DFT results

Calculations on BaCuZnAl [R3m] with r²SCAN yield an average volume per atom of 24.0 Å3/atom.
Calculations on Mg2Mn3O8 [P6_3mc] with HSE06 yield an average volume per atom of 10.1 Å3/atom.
Calculations on ordered Ba0.5Ca0.5S [R-3m] with MACE-MPA-0 (machine-learned potential) yield an average volume per atom of 28.4 Å3/atom.
With r²SCAN, we obtain for Cu3AsSe3S [R3m] (at 2 GPa) an average volume per atom of 20.1 Å3/atom.